Simulation summary

conversion of Rh(acac)* and O* into Rh* and CH3C(O)2CHC(CH3)O* on an Rh(100) slab, acac: acetylacetonate by harmonic transition-state theory on rev-vdW-DF2 (remark: this method missed its lab check on barriers) -> log10 k_fwd (s⁻¹ per site, unit coverages) at 200 °C -3.7, log10 k_fwd (s⁻¹ per site, unit coverages) at 300 °C -0.8, log10 k_fwd (s⁻¹ per site, unit coverages) at 400 °C 1.2, base-10 logarithm of the per-site reverse rate constant in s⁻¹ at 300 °C and unit coverages 6.4